Calculated properties

Be2AlNbN4 in I-42m by r2SCAN+rVV10 → theoretical energy gap 3.57 eV
Co3H2 in P-31c by r²SCAN → magnetic moment per atom 0.99 Bohr magnetons per atom
Ta2WO7 in P-1 by r2SCAN+rVV10 → atomic volume 11.6 A^3/atom
MnNb4Te4 in P4/m by r²SCAN → crystal density 5.49 g/cm^3, energy relative to competing phases -15 meV atom⁻¹, crystal binding energy relative to isolated atoms 4.72 eV per atom, density of states at the Fermi level 0.24 per eV per atom
copper aluminum disulfide (CuAlS2) in P-4m2 by r²SCAN → theoretical E_g (direct) 1.96 eV; vs lab value: CuAlS2 (chalcopyrite, I-42d): band gap 3.49 eV (direct)
ScAlTiO5 in P21/c by r²SCAN → crystal density 3.68 g/cm^3, energy relative to competing phases 27 meV atom⁻¹, crystal binding energy relative to isolated atoms 6.78 eV per atom
Na2Mg6(CO3)7 in P-3 by HSE06 (remark: the crystal is unstable) → energy required to liberate one CO2 molecule 1.01 eV per molecule
Bi2NiHfO6 in P21/c by r2SCAN+U+rVV10 → max. atomic moment 1.68 Bohr magnetons, lowest energy among non-FM spin configurations, referenced to FM -45 meV per magnetic atom
Cu2NiWO5 in P-1 by r2SCAN+U (remark: the magnetic order is undecided) → max. atomic moment 1.71 Bohr magnetons, J_s 0.00 T, lowest energy among non-FM spin configurations, referenced to FM -6 meV per magnetic atom
Fe2Ni in I4/mmm, (001) slab by r²SCAN → surface energy 2.61 J/m^2
HgReCl6 in P-31c by HSE06 → theoretical E_g (direct) 2.48 eV
Sn2Sb2O5 in C2221 by r2SCAN+rVV10 → formation energy -1.53 eV per atom